Calculated properties

- NiPdSn₂S₆ (#8): r²SCAN+rVV10 mean distance from the Ni site to its 4 nearest neighbours 2.249 Å
- NiSnSe₃ (#12): r²SCAN+rVV10 mean distance from the Ni site to its 4 nearest neighbours 2.353 Å